Calculated properties

When a Ga atom (with a share of the trapped electrons; neighbours O at 1.89, 1.93 and 1.98 Å; nearest metal Zn at 2.56 Å; 1.68 Å from the defect) at an O vacancy (charge 0; the missing O was bonded to 1 In, 1 Ga and 2 Zn; nearest metals Zn at 1.7 Å, Zn at 1.7 Å, Ga at 1.7 Å, In at 2.4 Å and In at 3.4 Å) in amorphous InGaZnO₄ generated with a cooling rate of 270 K/ps is calculated with HSE06 on r2SCAN geometries (remark: such values missed their lab check; a learned potential made the glass; includes a lasting rearrangement of the glass), the C_Q (e²qQ/h) of ⁷¹Ga is 34.3 MHz and the electric-field-gradient (EFG) asymmetry η is 0.29.

We ran r2SCAN on a Ga atom (bonded to 5 O at 1.86 to 2.02 Å) in glassy Ga₂O₃ (defect-free, quenched sample 1) (remark: such values missed their lab check; a learned potential made the glass) and found that its C_Q (e²qQ/h) of ⁷¹Ga is -9.0 MHz and its electric-field-gradient (EFG) asymmetry η is 0.37.